First-principles data

Crystal & System & Functional & Remark & Result \\
\hline
amorphous In-Ga-Zn oxide (In:Ga:Zn = 3:1:1) & O atom (of a hydroxyl; neighbours In at 2.23 Å (which has 6 O), In at 2.24 Å (6 O), Zn at 2.34 Å (6 O); H at 0.974 Å; 0.97 Å from the defect) at interstitial H (charge +1; as a hydroxyl; nearest metals In at 2.4 Å, Zn at 2.5 Å, Zn at 2.6 Å, In at 2.6 Å and In at 2.6 Å), 1 eV broadening, energy scale calibrated to ZnO's measured peak & r2SCAN with half a core hole & not checked against measurements; a learned potential made the glass & peak cross-section of the O K-edge absorption (1st of 2 peaks) 1.00 Mb; peak cross-section of the O K-edge absorption (2nd of 2 peaks) 1.44 Mb \\
a-InGaZnO$_{4}$ cooled at a rate of 3 × 10¹² K/s & O atom (neighbours Ga at 1.84 Å (which has 4 O), Ga at 1.86 Å (4 O), In at 2.16 Å (5 O)), pristine structure from quench run 6, 1 eV line broadening, absolute energy scale set by the measured peak of ZnO & LAK with a full core hole on r2SCAN geometries & not checked against measurements; a learned potential made the glass & peak cross-section of the O K-edge absorption (1st of 3 peaks) 1.09 Mb; peak cross-section of the O K-edge absorption (2nd of 3 peaks) 0.75 Mb; peak cross-section of the O K-edge absorption (3rd of 3 peaks) 0.44 Mb \\
amorphous indium-zinc oxide (1:3 In:Zn) & mean spectrum of 8 random O atoms, pristine structure from quench run 6, 1 eV line broadening, absolute energy scale set by the measured peak of ZnO & r2SCAN with a full core hole & not checked against measurements; a learned potential made the glass & peak cross-section of the O K-edge absorption (the only peak) 0.93 Mb \\
amorphous indium-gallium oxide (1:1 In:Ga) & O atom (neighbours Ga at 1.85 Å (which has 5 O), Ga at 2.02 Å (5 O), In at 2.19 Å (6 O), In at 2.31 Å (6 O)), pristine structure from quench run 8, 1 eV line broadening, absolute energy scale set by the measured peak of ZnO & r2SCAN with a full core hole & not checked against measurements; a learned potential made the glass & peak cross-section of the O K-edge absorption (the only peak) 1.16 Mb \\
amorphous In-Ga-Zn oxide (In:Ga:Zn = 1:4:1) & O atom (neighbours Ga at 1.90 Å (which has 4 O), Ga at 1.91 Å (5 O), In at 2.18 Å (5 O)), defect-free, quenched sample 5, 1 eV broadening, energy scale calibrated to ZnO's measured peak & r2SCAN with a full core hole & not checked against measurements; a learned potential made the glass & peak cross-section of the O K-edge absorption (1st of 3 peaks) 1.32 Mb; peak cross-section of the O K-edge absorption (2nd of 3 peaks) 0.83 Mb; peak cross-section of the O K-edge absorption (3rd of 3 peaks) 0.59 Mb \\
amorphous indium-gallium oxide (1:2 In:Ga) & O atom (neighbours Ga at 1.87 Å (which has 4 O), Ga at 1.88 Å (4 O), Ga at 1.91 Å (4 O)), pristine structure from quench run 5, 1 eV line broadening, absolute energy scale set by the measured peak of ZnO & r2SCAN with a full core hole & not checked against measurements; a learned potential made the glass & peak cross-section of the O K-edge absorption (1st of 2 peaks) 1.47 Mb; peak cross-section of the O K-edge absorption (2nd of 2 peaks) 1.15 Mb \\
amorphous mixed oxide of indium, gallium and zinc in the atomic proportions 1:2:1 & O atom (neighbours Ga at 1.80 Å (which has 4 O), Zn at 1.89 Å (4 O), In at 2.05 Å (5 O)), quenched configuration 5, free of defects, after an energy-lowering rearrangement, broadening width 1 eV, measured ZnO peak used as the energy calibration standard & r2SCAN with half a core hole & not checked against measurements; a learned potential made the glass & peak cross-section of the O K-edge absorption (1st of 4 peaks) 0.85 Mb; peak cross-section of the O K-edge absorption (2nd of 4 peaks) 0.84 Mb; peak cross-section of the O K-edge absorption (3rd of 4 peaks) 0.95 Mb; peak cross-section of the O K-edge absorption (4th of 4 peaks) 0.87 Mb \\
amorphous indium-zinc oxide (1:2 In:Zn) & O atom (of a hydroxyl; neighbours Zn at 1.99 Å (which has 4 O), Zn at 2.03 Å (4 O), Zn at 2.12 Å (6 O); H at 0.986 Å; 0.99 Å from the defect) at interstitial H (charge +1; as a hydroxyl; nearest metals Zn at 2.3 Å, Zn at 2.4 Å, In at 2.5 Å, Zn at 2.5 Å and Zn at 2.6 Å), broadening of 1 eV, energy axis shifted so the ZnO peak matches experiment & r2SCAN with a full core hole & not checked against measurements; a learned potential made the glass & peak cross-section of the O K-edge absorption (the only peak) 1.45 Mb \\
amorphous gallium-zinc oxide (1:5 Ga:Zn) & O atom (neighbours Ga at 1.85 Å (which has 4 O), Zn at 1.93 Å (4 O), Zn at 1.93 Å (4 O)), pristine structure from quench run 4, 1 eV line broadening, absolute energy scale set by the measured peak of ZnO & LAK with a full core hole on r2SCAN geometries & not checked against measurements; a learned potential made the glass & peak cross-section of the O K-edge absorption (1st of 2 peaks) 1.00 Mb; peak cross-section of the O K-edge absorption (2nd of 2 peaks) 0.98 Mb \\
amorphous In-Ga-Zn oxide (In:Ga:Zn = 1:3:2) & O atom (neighbours Ga at 1.86 Å (which has 4 O), Zn at 1.94 Å (4 O), In at 2.14 Å (5 O)), defect-free, quenched sample 5, 1 eV broadening, energy scale calibrated to ZnO's measured peak & LAK with a full core hole on r2SCAN geometries & not checked against measurements; a learned potential made the glass & peak cross-section of the O K-edge absorption (1st of 4 peaks) 0.95 Mb; peak cross-section of the O K-edge absorption (2nd of 4 peaks) 0.81 Mb; peak cross-section of the O K-edge absorption (3rd of 4 peaks) 0.39 Mb; peak cross-section of the O K-edge absorption (4th of 4 peaks) 0.37 Mb \\
amorphous In-Ga-Zn oxide (In:Ga:Zn = 2:2:1) & O atom (neighbours Ga at 1.89 Å (which has 4 O), In at 2.13 Å (5 O), In at 2.27 Å (5 O), In at 2.32 Å (5 O)), defect-free, quenched sample 7, 1 eV broadening, energy scale calibrated to ZnO's measured peak & LAK with a full core hole on r2SCAN geometries & not checked against measurements; a learned potential made the glass & peak cross-section of the O K-edge absorption (1st of 3 peaks) 1.25 Mb; peak cross-section of the O K-edge absorption (2nd of 3 peaks) 0.64 Mb; peak cross-section of the O K-edge absorption (3rd of 3 peaks) 0.65 Mb \\
amorphous gallium-zinc oxide (1:2 Ga:Zn) & O atom (neighbours Ga at 1.80 Å (which has 4 O), Ga at 1.83 Å (4 O), Zn at 1.96 Å (4 O)), pristine structure from quench run 7, 1 eV line broadening, absolute energy scale set by the measured peak of ZnO & r2SCAN with half a core hole & not checked against measurements; a learned potential made the glass & peak cross-section of the O K-edge absorption (1st of 2 peaks) 1.38 Mb; peak cross-section of the O K-edge absorption (2nd of 2 peaks) 0.58 Mb \\
amorphous gallium-zinc oxide (1:1 Ga:Zn) & O atom (of a hydroxyl; neighbours Zn at 1.94 Å (which has 4 O), Zn at 2.08 Å (4 O), Zn at 2.20 Å (4 O); H at 0.968 Å; 0.97 Å from the defect) at interstitial H (charge +1; as a hydroxyl; nearest metals Zn at 2.3 Å, Zn at 2.4 Å, Zn at 2.4 Å, Zn at 2.6 Å and Ga at 3.6 Å), broadening of 1 eV, energy axis shifted so the ZnO peak matches experiment & LAK with a full core hole on r2SCAN geometries & not checked against measurements; a learned potential made the glass & peak cross-section of the O K-edge absorption (1st of 2 peaks) 1.41 Mb; peak cross-section of the O K-edge absorption (2nd of 2 peaks) 0.56 Mb \\
amorphous indium-zinc oxide (1:1 In:Zn) & O atom (neighbours Zn at 1.99 Å (which has 4 O), Zn at 2.05 Å (4 O), Zn at 2.06 Å (4 O), In at 2.26 Å (5 O)), pristine structure from quench run 6, 1 eV line broadening, absolute energy scale set by the measured peak of ZnO & r2SCAN with half a core hole & not checked against measurements; a learned potential made the glass & peak cross-section of the O K-edge absorption (1st of 3 peaks) 1.19 Mb; peak cross-section of the O K-edge absorption (2nd of 3 peaks) 0.99 Mb; peak cross-section of the O K-edge absorption (3rd of 3 peaks) 0.72 Mb \\
amorphous mixed oxide of indium, gallium and zinc in the atomic proportions 2:1:3 & O atom (neighbours Ga at 1.88 Å (which has 4 O), In at 2.18 Å (5 O), In at 2.25 Å (4 O), In at 2.34 Å (5 O); 2.6 Å from the defect) at an O vacancy (charge 0; the missing O was bonded to 3 In; nearest metals In at 1.9 Å, In at 2.0 Å, In at 2.6 Å, Ga at 2.7 Å and Ga at 3.2 Å), broadening of 1 eV, energy axis shifted so the ZnO peak matches experiment & r2SCAN with a full core hole & not checked against measurements; a learned potential made the glass & peak cross-section of the O K-edge absorption (1st of 4 peaks) 0.90 Mb; peak cross-section of the O K-edge absorption (2nd of 4 peaks) 0.84 Mb; peak cross-section of the O K-edge absorption (3rd of 4 peaks) 0.64 Mb; peak cross-section of the O K-edge absorption (4th of 4 peaks) 0.39 Mb \\
amorphous Ga-Zn oxide (Ga:Zn = 5:1) & O atom (neighbours Ga at 1.85 Å (which has 4 O), Ga at 1.92 Å (5 O), Zn at 2.02 Å (4 O)), defect-free, quenched sample 8, 1 eV broadening, energy scale calibrated to ZnO's measured peak & r2SCAN with a full core hole & not checked against measurements; a learned potential made the glass & peak cross-section of the O K-edge absorption (1st of 2 peaks) 1.40 Mb; peak cross-section of the O K-edge absorption (2nd of 2 peaks) 0.77 Mb \\
amorphous indium-zinc oxide (1:5 In:Zn) & O atom (neighbours Zn at 1.89 Å (which has 4 O), Zn at 1.95 Å (4 O), Zn at 1.97 Å (4 O), Zn at 2.07 Å (4 O); 3.86 Å from the defect) at an O vacancy (charge 0; the missing O was bonded to 2 In and 2 Zn; nearest metals In at 1.5 Å, Zn at 2.0 Å, In at 2.5 Å, Zn at 2.5 Å and Zn at 3.3 Å), broadening of 1 eV, energy axis shifted so the ZnO peak matches experiment & r2SCAN with a full core hole & not checked against measurements; a learned potential made the glass; includes a lasting rearrangement of the glass & peak cross-section of the O K-edge absorption (1st of 2 peaks) 1.00 Mb; peak cross-section of the O K-edge absorption (2nd of 2 peaks) 0.49 Mb \\
amorphous In-Zn oxide (In:Zn = 2:1) & O atom (neighbours Zn at 2.04 Å (which has 4 O), In at 2.17 Å (5 O), In at 2.18 Å (5 O), In at 2.50 Å (5 O); 2.21 Å from the defect) at an O vacancy (charge +2; the missing O was bonded to 3 In and 1 Zn; nearest metals Zn at 2.1 Å, In at 2.4 Å, In at 2.5 Å, In at 3.0 Å and Zn at 3.7 Å), 1 eV broadening, energy scale calibrated to ZnO's measured peak & r2SCAN with half a core hole & not checked against measurements; a learned potential made the glass; includes a lasting rearrangement of the glass & peak cross-section of the O K-edge absorption (1st of 3 peaks) 1.10 Mb; peak cross-section of the O K-edge absorption (2nd of 3 peaks) 0.97 Mb; peak cross-section of the O K-edge absorption (3rd of 3 peaks) 0.73 Mb \\
amorphous mixed oxide of indium, gallium and zinc in the atomic proportions 2:1:1 & O atom (neighbours In at 2.08 Å (which has 5 O), In at 2.10 Å (4 O), In at 2.27 Å (4 O), In at 2.30 Å (5 O); 2.69 Å from the defect) at an O vacancy (charge 0; the missing O was bonded to 3 In and 1 Zn; nearest metals Zn at 1.5 Å, In at 2.1 Å, In at 2.1 Å, In at 2.6 Å and In at 3.5 Å), broadening of 1 eV, energy axis shifted so the ZnO peak matches experiment & r2SCAN with a full core hole & not checked against measurements; a learned potential made the glass; it may ionize in a larger cell & peak cross-section of the O K-edge absorption (1st of 4 peaks) 0.99 Mb; peak cross-section of the O K-edge absorption (2nd of 4 peaks) 0.71 Mb; peak cross-section of the O K-edge absorption (3rd of 4 peaks) 0.37 Mb; peak cross-section of the O K-edge absorption (4th of 4 peaks) 0.40 Mb \\
amorphous indium-gallium oxide (1:5 In:Ga) & O atom (neighbours Ga at 1.84 Å (which has 4 O), Ga at 1.90 Å (5 O), In at 2.15 Å (5 O)), pristine structure from quench run 8, 1 eV line broadening, absolute energy scale set by the measured peak of ZnO & r2SCAN with half a core hole & not checked against measurements; a learned potential made the glass & peak cross-section of the O K-edge absorption (1st of 4 peaks) 1.07 Mb; peak cross-section of the O K-edge absorption (2nd of 4 peaks) 0.77 Mb; peak cross-section of the O K-edge absorption (3rd of 4 peaks) 0.96 Mb; peak cross-section of the O K-edge absorption (4th of 4 peaks) 0.66 Mb \\
amorphous mixed oxide of indium, gallium and zinc in the atomic proportions 2:3:1 & O atom (neighbours Zn at 1.91 Å (which has 4 O), In at 2.09 Å (5 O), In at 2.11 Å (5 O); 2.46 Å from the defect) at an O vacancy (charge 0; the missing O was bonded to 2 In and 1 Ga; nearest metals Ga at 1.5 Å, In at 1.7 Å, In at 2.5 Å, Ga at 2.8 Å and Zn at 3.1 Å), broadening of 1 eV, energy axis shifted so the ZnO peak matches experiment & LAK with a full core hole on r2SCAN geometries & not checked against measurements; a learned potential made the glass & peak cross-section of the O K-edge absorption (1st of 5 peaks) 1.14 Mb; peak cross-section of the O K-edge absorption (2nd of 5 peaks) 0.63 Mb; peak cross-section of the O K-edge absorption (3rd of 5 peaks) 0.51 Mb; peak cross-section of the O K-edge absorption (4th of 5 peaks) 0.40 Mb; peak cross-section of the O K-edge absorption (5th of 5 peaks) 0.48 Mb \\
glassy Ga$_{2}$O$_{3}$ & O atom (neighbours Ga at 1.83 Å (which has 4 O), Ga at 1.93 Å (5 O), Ga at 1.97 Å (4 O); 3.03 Å from the defect) at an O vacancy (charge 0; the missing O was bonded to 3 Ga; nearest metals Ga at 1.4 Å, Ga at 1.7 Å, Ga at 2.3 Å, Ga at 3.3 Å and Ga at 3.4 Å), broadening of 1 eV, energy axis shifted so the ZnO peak matches experiment & r2SCAN with a full core hole & not checked against measurements; a learned potential made the glass; includes a lasting rearrangement of the glass & peak cross-section of the O K-edge absorption (1st of 2 peaks) 1.03 Mb; peak cross-section of the O K-edge absorption (2nd of 2 peaks) 1.14 Mb \\
amorphous mixed oxide of indium, gallium and zinc in the atomic proportions 1:1:4 & O atom (neighbours Ga at 1.89 Å (which has 4 O), Zn at 1.95 Å (4 O), Zn at 2.12 Å (5 O), Zn at 2.17 Å (4 O)), pristine structure from quench run 5, 1 eV line broadening, absolute energy scale set by the measured peak of ZnO & r2SCAN with a full core hole & not checked against measurements; a learned potential made the glass & peak cross-section of the O K-edge absorption (1st of 2 peaks) 1.16 Mb; peak cross-section of the O K-edge absorption (2nd of 2 peaks) 1.17 Mb \\
amorphous mixed oxide of indium, gallium and zinc in the atomic proportions 3:1:2 & O atom (neighbours In at 2.12 Å (which has 5 O), Zn at 2.15 Å (4 O), In at 2.17 Å (6 O), In at 2.29 Å (6 O)), pristine structure from quench run 6, 1 eV line broadening, absolute energy scale set by the measured peak of ZnO & r2SCAN with a full core hole & not checked against measurements; a learned potential made the glass & peak cross-section of the O K-edge absorption (1st of 2 peaks) 1.13 Mb; peak cross-section of the O K-edge absorption (2nd of 2 peaks) 0.69 Mb \\